Calculations on the (110) surface of IrRhZnSn [F-43m] (4.4 Å film) with DFT (LDA) (remark: doubtful: it includes the strain energy of another functional's geometry) yield a specific surface energy of 1.76 J/m². With PET-MAD-S 1.6 (machine-learned potential), we obtain for Ti₂Mo₂Ru [I4/mmm, tetragonal] a softest optical mode frequency at q = 0 (negative if unstable) of 115.4 cm-1. With r²SCAN0, we obtain for BeCu₂GeTe₄ [I4̄, tetragonal] a calculated widest DOS gap near the Fermi level E_F of 1.601 eV and a calculated energy gap between occupied and unoccupied states of 1.601 eV. Calculations on AgAlSTe [Cc, monoclinic] with DFT-PBEsol (remark: doubtful) yield a relative permittivity ε_r (electronic contribution, averaged over directions) of 7.767 and a n_avg (long-wavelength limit, mean over directions) of 2.787. With DFT-r2SCAN, we obtain for a (101̄0) slab of SrIrRh₂Ga₄ [R3̄m, rhombohedral] (6.1-Å-thick slab) a specific surface energy of 1.46 J/m². Calculations on Bi incorporated on the Te sublattice (Bi(Te)) in Rb₂KTeH [P4/mmm, tetragonal] (1-in-8 replacement) with optB86b-vdW yield a calculated widest DOS gap near the Fermi level E_F of 1.684 eV and a calculated energy gap between occupied and unoccupied states of 0.166 eV. With DFT-PBEsol, we obtain for Ta substituting for Mo in TiVMo2O10 [P4] (1 in 4) a total spin magnetic moment of the cell of 0.997 μ_B and a highest spin moment of any atom of 0.379 μ_B. With DFT-HSE06, we obtain for a (1 0 0) slab of Hg₂ZnSTe₂ [I4̄m2, tetragonal] (8.7-Å-thick slab) (remark: doubtful: it includes the strain energy of another functional's geometry) a specific surface energy of 0.16 J/m². With rSCAN, we obtain for MgAgP [F-43m] a calculated bandgap of 0.43 eV. Calculations on Ta substituting for Cr in CrAuSe4 [P2/m] (1 in 4) with DFT-PBEsol yield a substitutional energy of -0.08 eV. Calculations on a (110)-oriented film of Cs₂CrF₆ (approximately 13 Å thick, with Br on the outermost F sites) with DFT-HSE06 yield a density of states within about 0.2 eV of the Fermi energy of 0.066 states/eV per atom, a spin polarisation near the Fermi level of 39.70 % and a highest spin moment of any atom of 2.444 μ_B. With DFT (LDA), we obtain for a (1 0 0) slab of TaAuAl [P4/nmm, tetragonal] (8.5-Å-thick slab) a workfunction of 4.35 eV.